Cu(P(CH3)3)(acac) adsorbed on Al/Cu-terminated η2-CuAl(001) (axes b < c < a), acac: acetylacetonate; rev-vdW-DF2; Cu-P bond length of the adsorbed species: 2.24 angstrom; longest C-P bond length in the adsorbate: 1.84 angstrom